| Formula | Symmetry | Functional | Result |
|---|---|---|---|
| V5Cr4Zn | P4/mmm | r²SCAN | V–Cr nearest-neighbor distance 2.49 Å; V–Zn nearest-neighbor distance 2.64 Å |
| monoclinic Co4 Ga2 Zr3 | C2/m | r²SCAN | Co–Co nearest-neighbor distance 2.24 Å; Co–Ga nearest-neighbor distance 2.40 Å; Zr–Co nearest-neighbor distance 2.51 Å |
| tetragonal Cu2 Mn1 Ni1 | P4/mmm | r²SCAN | Cu–Cu nearest-neighbor distance 2.53 Å; Mn–Ni nearest-neighbor distance 2.53 Å |
| monoclinic Ni2 Rh4 Zn1 | C2/m | r²SCAN | Ni–Rh nearest-neighbor distance 2.56 Å; Rh–Zn nearest-neighbor distance 2.64 Å |
| monoclinic O5 Rb1 Ti1 U1 | C2/c | r2SCAN+U | Ti–O nearest-neighbor distance 1.82 Å; U–O nearest-neighbor distance 2.10 Å; Rb–O nearest-neighbor distance 2.72 Å |
| Pd2PTe2 | P63/mmc | r2SCAN+rVV10 | Pd–P nearest-neighbor distance 2.60 Å; Pd–Te nearest-neighbor distance 2.66 Å |
| monoclinic La4 N2 O3 | C2/m | r²SCAN | La–N nearest-neighbor distance 2.34 Å; La–O nearest-neighbor distance 2.48 Å |
| triclinic C26H37ClO6SSi | P1 | r2SCAN+rVV10 | H–C nearest-neighbor distance 1.08 Å; C–O nearest-neighbor distance 1.21 Å; C–C nearest-neighbor distance 1.34 Å; O–S nearest-neighbor distance 1.44 Å; Si–O nearest-neighbor distance 1.66 Å; C–Cl nearest-neighbor distance 1.81 Å |